HISS run on an O vacancy with added 2 H near the interface of amorphous Al2O3 on amorphous InGa3Zn2O8, 1.1 Å into the amorphous InGa3Zn2O8 from interface 1 (remark: one site in one model; a metastable level in HSE06; the same calculation in HSE06 missed its lab check) finished: +1/0 trap level above the valence band edge of amorphous InGa3Zn2O8 = 1.84 eV
DFT-HSE06 run on O-vacancy defect near the interface of an amorphous HfO2 film on amorphous InGa3Zn2O8, 0.7 Å into the amorphous InGa3Zn2O8 from interface 2 (remark: one site in one model; one charge is only metastable; the glass itself may hold the carrier; a lower structure may be missing; this method missed its lab check) finished: +2/0 trap level above the valence band edge of amorphous InGa3Zn2O8 = 3.26 eV